According to r²SCAN+rVV10, the reaction MoF6 → MoF5* + F* at a full inhibitor layer of (dimethylamino)trimethylsilane (bound by SiMe3(NMe2) + H* → SiC3H9* + C2H7N; 2.7 per nm²) on a-Al₂O₃ with a surface OH coverage of 7.2 per nm² (slab cell with a surface area of 1.11 nm²) (remark: one patch of a glass that a learned potential made; the slab has a lower form) has a reacting Mo-O distance at the transition state of 1.86 Å, a reacting F-Al distance at the transition state of 1.77 Å, a reacting Mo-F distance at the transition state of 3.04 Å and a reacting O-Al distance at the transition state of 2.04 Å.